## monoclinic Mg1 O8 Zn7 (C2/m), +1% biaxial strain in the (001) plane
PET-OMAD-S (machine-learned potential) results
strain energy: 1.501 meV/atom
mean biaxial stress (tension positive): 2.431 GPa

## rhombohedral Li7 Nb1 O6 (R3), +3% biaxial strain in the (10-10) plane
DFT-PBEsol results
strain energy: 8.412 meV/atom
mean biaxial stress (tension positive): 5.200 GPa